We ran r²SCAN on SrMg4Cu (space group No. 51) and found that its real relative permittivity (n² − k²) at 633 nm is -17 and its optical dielectric constant (imaginary part, 633 nm) is 18.
When PtAg8Au2 (space group Immm) is calculated with r²SCAN, the mean Bader basin volume V_Bader of Pt is 19.9 Å³, the mean Bader basin volume V_Bader of Ag is 17.1 Å³ and the mean Bader basin volume V_Bader of Au is 19.8 Å³.
We ran r²SCAN+U on Mg3V4(PO4)6 (space group P-1) and found that its energy above the convex hull is 0.0 meV atom⁻¹ and its ρ_calc is 3.45 g/cc.
We ran r²SCAN on Zr2PN (space group No. 194) and found that its Drude plasma energy ħΩ_p is 2.93 eV, its root-mean-square Fermi velocity is 6.07 ×10⁵ m/s, its λ × ρ0 is 36.3 ×10⁻¹⁶ Ω m², its ωp,min is 2.56 eV, its max. plasma freq. is 3.10 eV and its best-axis ρλ is 31.8 ×10⁻¹⁶ Ω m².
When TiAsO4 (space group No. 8) is calculated with r²SCAN+U shifted to the HSE06 gap, the refractive index for 589 nm light polarised parallel to the b-axis is 2.05, the refractive index (589 nm, nearly ⊥ ab plane) is 2.07 and the refractive index at 589 nm in a direction 6° from the a axis is 2.32.
When CsAgIrF6 (space group No. 5) is calculated with r²SCAN shifted to the HSE06 gap, the computed onset energy in excess of the band gap Eg is 0.02 eV, the energy at which direct absorption first reaches 10 per micrometre is 2.23 eV, the direct-transition absorption coefficient α(589 nm) is 0.00 per μm and the theoretical maximum power conversion efficiency of a 0.5 μm thick solar cell from direct absorption is 8.2 %.
We ran r²SCAN+rVV10 on TlCl3 (space group No. 12) and found that its average electron effective mass is 0.58 mₑ.
When Y2NiPt2 (space group Immm) is calculated with r²SCAN, the ħω_p (intraband, unscreened) is 3.52 eV, the lowest unscreened intraband plasma energy over electric-field directions is 3.18 eV, the position of the lowest plasmon resonance is 12.25 eV, the localized surface plasmon resonance quality factor −ε1/ε2 at 633 nm is 0.13, the fraction of incident sunlight absorbed by an opaque specimen is 43 % and the light transmittance τv of a 10 nm layer is 25 %.
We ran r²SCAN+U on Sr2CuFeO6 (space group No. 123) and found that its E_form is -1.9 eV per atom.
We ran r²SCAN on Zr5Co2 (space group C2/c) and found that its principal EFG component Vzz at the Co site is 6.03 ×10²¹ V/m², its ηQ(Co) is 0.75, its magnitude of e²qQ/h at the Co site is 61.2 MHz and its highest ν_NQR(Co) is 12.3 MHz.
When KNaPaF6 (space group No. 147) is calculated with r²SCAN, the net spin moment is 0.0 μB per atom.
When NaNpSe2 (space group No. 166) is calculated with r²SCAN+rVV10, the size of the spin moment per neptunium atom with spin-orbit interaction included is 3.61 μB and the total spin magnetization with SOC is 3.88 μB per formula unit.
When CuFeSe4 (space group No. 14) is calculated with r²SCAN, the largest spin magnetic moment in an atom-centered sphere is 3.20 μB, the mean spin splitting ⟨ΔEs⟩ of the filled bands (topmost 1 eV) is 0.063 eV, the mean spin splitting ⟨ΔEs⟩ of the empty bands (lowest 1 eV) is 0.067 eV and the altermagnetic stabilisation energy, min E_other − min EAM is 51 meV per magnetic atom.
We ran r²SCAN+rVV10 on La4Rh2I (space group R-3m) and found that its interband ε2 at 0.5 eV is 34, its interband ε2 at 0.75 eV is 27, its interband ε2 at 1 eV is 28, its interband ε2 at 1.25 eV is 27, its interband ε2 at 1.5 eV is 16 and its interband ε2 at 2 eV is 10.
When Sc3CSe2 (space group No. 71) is calculated with r²SCAN, the E_form is -1.5 eV per atom.
When GdOBr (space group No. 129) is calculated with r²SCAN+rVV10, the separation of the two highest valence bands in the VBM spin channel is 0.03 eV.
We ran r²SCAN+rVV10 on Rb3TlW2S8 (space group P-3m1) and found that its mean Bader basin volume V_Bader of Rb is 30.5 Å³, its mean Bader basin volume V_Bader of Tl is 28.6 Å³, its mean Bader basin volume V_Bader of W is 15.3 Å³ and its mean Bader basin volume V_Bader of S is 36.0 Å³.
When Li4Sc3AlSe8 (space group R-3m) is calculated with r²SCAN, the DOS effective mass md* of the conduction band is 0.67 mₑ, the NC (300 K) is 1.4e+19 cm⁻³, the ΔE to next CB is 0.40 eV, the hole effective mass is 0.57 mₑ, the DOS effective mass m*_DOS (holes) is 1.6 mₑ and the effective valence band density of states (300 K) is 5.2e+19 cm⁻³.
When monoclinic RbH2PO4 (space group P21/m) is calculated with r²SCAN, the average electron effective mass is 0.50 mₑ.
When BiIn2CrS6 (space group No. 11) is calculated with r²SCAN+rVV10, the nearest-neighbour Cr–S distance is 2.26 Å, the nearest-neighbour In–S distance is 2.54 Å and the nearest-neighbour Bi–S distance is 2.66 Å.
When Sr5Ca6La (space group Immm) is calculated with r²SCAN, the largest spin magnetic moment in an atom-centered sphere is 0.91 μB.
We ran r²SCAN on clinokurchatovite CaMgB2O5 and found that its effective mass of holes at 23° to the ab-plane normal is 3.8 mₑ, its effective hole mass mh parallel to [10−1] is 5.6 mₑ and its b-axis hole effective mass is 36 mₑ.
When Sc5P3 (space group No. 193) is calculated with r²SCAN, the mean Bader basin volume V_Bader of Sc is 12.2 Å³ and the mean Bader basin volume V_Bader of P is 26.5 Å³.
When Ni15Al4Sb (space group No. 123) is calculated with r²SCAN, the d ln M/d ln V is 1.48 and the bulk modulus B is 199 GPa.